crystal & symmetry & case & theory & result \\
\hline
CoGaMn & No. 107 & (001) face & DFT-r2SCAN & surface energy σ 1.53 J/m² \\
Ga3Ge2O14Sr3Ta & No. 150 & - & DFT-HSE06 & κ_ph(300 K) along a from HSE06 Boltzmann transport calculations 1.30 W/mK; lattice thermal conductivity along the b axis at 300 K from the Boltzmann transport equation with HSE06 1.30 W/mK; c-axis lattice thermal conductivity at 300 K from the Boltzmann transport equation with HSE06 1.93 W/mK; MFP below which phonons contribute 50% of κ_lat at 300 K (HSE06, BTE) 8.9 nm; mean lattice contribution to the thermal conductivity at 300 K with all elements monoisotopic (Boltzmann equation, HSE06) 1.52 W/mK; Γ_4ph/Γ_total of heat-carrying modes (300 K, BTE, HSE06) 19.4 % \\